Simulation summary

HSE06 ΔSCF on r²SCAN+rVV10 geometries run on amorphous HfO2 with 6.7 OH per nm², surface O atom (bonded to 3 Hf, and to Hf of the adsorbate; 2.7 Å below the adsorbate-free surface's top heavy atom) beside the adsorbed product of the step O-Hf(NEtMe)3* + H2O → O-Hf(NEtMe)2(OH)* + HNEtMe (earlier: Hf(NEtMe)4 binds at O-H and loses NEtMe as HNEtMe), coverage 0.84 per nm² (remark: its lab check passed, but had no case like this; one small patch, and a learned potential made the glass; the product may have lower forms) finished: core-level O 1s binding energy (from the vacuum level of the adsorbate-free surface, calibrated to one measured line) = 534.96 eV, core-level O 1s binding-energy shift (relative to the substrate's own line) = 0.61 eV
r²SCAN+rVV10 run on (10-10) α-quartz SiO2 bearing 7.6 vicinal OH groups per nm², etch step (*O)3SiF + Cl2(g) → (*O)2SiClF + *OCl (Cl2 breaking the Si-O back bond), supercell cross-section 1.31 nm² (remark: not checked against measurements; the reference surface relaxed to a lower form) finished: adsorption energy before reaction (negative if bound) = -0.36 eV, reaction energy (from the separated reactants to the product) = 2.34 eV, reaction energy (from the separated reactants to the product, at the best site found) = 1.63 eV
ωB97M-V/C-PCM//B3LYP-D4 run on the aqueous cleavage of the W-O bond of WO2(OH)-OWO2OH (a cluster model of WO3) by HF2⁻, 3 further explicit waters, etchant at 1 mol/L, an alternative to the lowest path found, a path on which the metal first binds the new group (remark: this method missed its lab check; the metal has fewer neighbors than in many solids, so may react far more easily than its film; the metal may hold too few waters; ωB97M-V's barriers on metals are below measured ones; forms with a further bridge, which can be much lower, were left out) finished: Gibbs energy barrier at 25 °C (largest rise from the reactants or any minimum reached first) = 71.5 kJ/mol
r²SCAN with a full core hole run on indium gallium oxide (amorphous, 1 In per 2 Ga), O atom (neighbours Ga at 1.86 Å (which has 4 O), Ga at 1.86 Å (4 O), In at 2.19 Å (5 O); 3.72 Å from the defect) at an O vacancy (charge 0; the missing O was bonded to 1 In and 2 Ga; nearest metals Ga at 1.6 Å, In at 1.7 Å, Ga at 1.9 Å, Ga at 3.0 Å and Ga at 3.4 Å), 1 eV line broadening, absolute energy scale set by the measured peak of ZnO (remark: such values missed their lab check; a learned potential made the glass) finished: onset of the O K-edge absorption (where the cross-section reaches 0.25 Mb) = 532.30 eV, centroid of the O K-edge absorption (over 528 to 548 eV) = 538.74 eV, peak energy of the O K-edge absorption (1st of 4 peaks) = 533.6 eV, peak energy of the O K-edge absorption (2nd of 4 peaks) = 537.7 eV, peak energy of the O K-edge absorption (3rd of 4 peaks) = 541.6 eV, peak energy of the O K-edge absorption (4th of 4 peaks) = 545.8 eV
DFT (PBEsol) run on Li and Ga co-doped wurtzite ZnO (16.7% and 16.7% of cation sites, respectively), fully relaxed, single Zn32Li8Ga8O48 SQS, single domain (remark: not checked against measurements) finished: elastic constant C11 = 172 GPa, elastic constant C12 = 94 GPa, elastic constant C13 = 82 GPa, elastic constant C33 = 174 GPa, elastic constant C44 = 37 GPa
HSE06 hybrid DFT run on rutile GeO2 in P42/mnm, Hg on Ge's site, charge -1, spin 1/2, about D2h symmetry, nucleus: Ge with 6 O at 1.86 to 1.91 Å, 5.77 Å from the atom with the most spin, mean of 2 alike finished: net spin on the atom (in its Voronoi cell) = 0.000 electrons
r²SCAN ΔSCF on r²SCAN+rVV10 geometries run on bare (0001) face of beta-Si3N4, O atom (in CHO; bonded to C, and to Si of the surface) of reacted HCOOH (split into OH (on Si) and CHO (on N and Si)), θ = 0.67 nm⁻² (remark: its lab check passed, but had no case like this; the surface is metastable, as it has a lower form; other products may be lower; less sure, as electrons probably drifted into a level that the hole pulls down) finished: core-level O 1s binding energy (from the vacuum level of the adsorbate-free surface, calibrated to one measured line) = 539.07 eV
LAK on r²SCAN geometries run on amorphous In-Ga-Zn-O (In:Ga:Zn = 5:1:6), Zn atom (bonded to 4 O; 2.53 Å from the defect) at interstitial H (charge -1; as H on metal; nearest metals Zn at 1.7 Å, Zn at 1.9 Å, In at 2.3 Å, Zn at 2.5 Å and Zn at 3.1 Å) (remark: such values missed their lab check; a learned potential made the glass; usually not the lowest form at this charge; includes a lasting rearrangement of the glass) finished: quadrupole coupling C_Q of ⁶⁷Zn = -16.9 MHz
HSE06 hybrid DFT run on 4H-SiC in P63mc, F on C's site next to Mg on Si's site, in its lowest form at each charge (remark: not checked against measurements) finished: change in formation energy at a hydrostatic volume change of -1.5% (charge -1, Fermi level at the valence band top) = 222 meV, change in formation energy at a hydrostatic volume change of +1.5% (charge -1, Fermi level at the valence band top) = -225 meV, change in formation energy at -2% biaxial strain in the (001) plane (charge -1, Fermi level at the valence band top) = 33 meV, change in formation energy at +2% biaxial strain in the (001) plane (charge -1, Fermi level at the valence band top) = -365 meV, change in formation energy at -1% strain under uniaxial stress along [100] in the most favourable orientation (charge -1, Fermi level at the valence band top) = -116 meV, change in formation energy at +1% strain under uniaxial stress along [100] in the most favourable orientation (charge -1, Fermi level at the valence band top) = -122 meV
r2SCAN meta-GGA run on tantalum mononitride (TaN) in P-6m2, V_N–Br complex, Br coordinated by 6 Ta and 8 N finished: shortest Br-Ta distance = 2.39 Å, shortest Br-N distance = 2.93 Å, distance of Br from the nearest ideal N site (a vacated one) = 0.00 Å
ωB97X-D3(BJ) run on gas-phase oxidative addition RhCp(CO) + GeH4 → RhH(GeH3)Cp(CO) finished: Hirshfeld charge on the Rh in the product = 0.24 e
HSE06 hybrid DFT run on oxygen interstitial close to the SiO2/Si3N4 interface, 1.5 Å inside a-Si3N4 from interface 2, Si coordination number 3 (q = +2) and 2 (q = -2) (remark: one site in one model; includes a wider rearrangement of the stack; the defect moves or rebonds away from this site; its depth differs with its charge; this method missed its lab check) finished: effective correlation energy U (charge 0) = 2.07 eV
rev-vdW-DF2 run on solid Cr(hmds)2(tmeda), crystal of discrete molecules packed in C2/c, 4 f.u. in the primitive cell finished: mean Cr-N bond length = 2.151 Å, shortest intermolecular H-H contact = 2.17 Å, shortest intermolecular C-H contact = 2.79 Å, shortest intermolecular C-C contact = 3.59 Å
r2SCAN meta-GGA run on Ga vacancy near the interface of a SiO2 layer on a GaN(1-100) substrate, 6.3 Å deep in GaN, measured from interface 1, 4-fold coordinated by N (remark: one site in one model; the same calculation in HSE06 missed its lab check) finished: transition level above valence band of GaN (0/-1) = 0.99 eV, transition level above valence band of GaN (-1/-2) = 1.39 eV, transition level above valence band of GaN (-2/-3) = 1.86 eV
r²SCAN+rVV10//rev-vdW-DF2 run on solid Al(CNtBu)(tBu)3, molecular crystal, space group P21/c, 8 formula units per primitive cell (remark: the same calculation in rev-vdW-DF2 missed its lab check on differences between like compounds) finished: static sublimation energy (no vibrations) = 118.9 kJ/mol, sublimation enthalpy at 298 K (estimated as the static energy minus 2RT) = 113.9 kJ/mol
PBEsol (partly with r²SCAN force constants) + T-matrix and Boltzmann transport run on aluminium nitride (AlN), substitutional Ag on the Al site (AgAl), q = +1, S = 3/2, without phonon–carrier scattering, n_def = 1×10²⁰ cm⁻³ (remark: the same calculation in r2SCAN missed its lab check on dopants that give free carriers; the defect's scattering is probably a little low; leaves out scattering by the defect's spin or reorientation; from a small supercell, whose images affect the defect strongly) finished: mean phonon-defect scattering rate (2 THz) = 5.9 ns⁻¹, mean phonon-defect scattering rate (3 THz) = 560 ns⁻¹, mean phonon-defect scattering rate (4 THz) = 99 ns⁻¹, mean phonon-defect scattering rate (6 THz) = 66 ns⁻¹, mean phonon-defect scattering rate (8 THz) = 110 ns⁻¹, mean phonon-defect scattering rate (12 THz) = 150 ns⁻¹